DFT results

[DFT (PBEsol)] ordered Si₂.₅Ge₁.₅C in R3m, at 6 GPa: density of states within about 0.2 eV of the Fermi energy = 0.200 states/eV per atom
[HSE12] Ca₂LaN₂ in R3̄m: density of states within about 0.2 eV of the Fermi energy = 0.122 states/eV per atom